{"compound": "HfCoNiSi2", "space_group": "C2/m", "system": "neutral Hf vacancy, 30-atom cell, from the pure elements", "method": "r2SCAN meta-GGA", "formation energy [eV]": 3.8}
{"compound": "ordered WSe0.5Te1.5", "space_group": "P3m1", "system": "neutral W vacancy (next to 3 Se and 3 Te), relative to the pure elements, supercell of 24 atoms", "method": "PET-OMat-S (machine-learned potential)", "remark": "doubtful: it includes the strain energy of another functional's geometry", "formation energy [eV]": 2.5}
{"compound": "Nb3AlC2", "space_group": "P6_3/mmc", "system": "neutral Nb vacancy (3-fold site), relative to the pure elements, supercell of 48 atoms", "method": "DFT (PBEsol)", "formation energy [eV]": 4.1}
{"compound": "Si4CGe3", "space_group": "Cm", "system": "neutral Si vacancy (site 1 of 4), relative to the pure elements, supercell of 32 atoms", "method": "DFT-LDA", "remark": "doubtful: it relaxed to a cell whose proportions differ from the given one's by over 8%", "formation energy [eV]": 1.3}
{"compound": "AlNbCo6", "space_group": "P4/mmm", "system": "neutral Al antisite on the Nb site, relative to the pure elements, supercell of 32 atoms", "method": "DFT-LDA", "formation energy [eV]": 0.4}
{"compound": "GaSe", "system": "neutral Ga vacancy in a sheet, under -0.8% of biaxial strain in its plane, 36-atom cell, Ga-rich", "method": "DFT-LDA", "remark": "doubtful: it includes the strain energy of another functional's geometry", "formation energy [eV]": 2.8}
{"compound": "ordered Al0.25In0.75P", "space_group": "P-43m", "system": "neutral native P interstitial, relative to the pure elements, supercell of 32 atoms", "method": "SevenNet-l3i5+D3(BJ) (machine-learned potential)", "formation energy [eV]": 1.9}
{"compound": "ordered Hf0.25Ti0.75O2", "space_group": "Pm", "system": "neutral O vacancy (site 6 of 8), relative to the pure elements, supercell of 24 atoms", "method": "DFT (PBEsol)", "remark": "doubtful", "formation energy [eV]": 6.3}